Computed values

| Crystal | Space group | Theory | Result |
|---|---|---|---|
| WRe2O8 | P-3m1 | r²SCAN | density of states within about 0.4 eV of the Fermi level 0.339 states/eV per atom |
| trimagnesium dinitride | R$\bar{3}$c | LDA | volume 11.6 Å³/atom |
| AgTa$_2$F$_{12}$ | P$\bar{1}$ | HSE06+D3(BJ) | density of states within about 0.4 eV of the Fermi level 0.186 states/eV per atom |
| Ti2Mo | Cmcm | rev-vdW-DF2 | volume 16.2 Å³/atom |